Computed values

trigonal InBN2 [P3m1] was studied in PBEsol, where its hole mass (harmonic mean over directions) equals 0.341 m_e.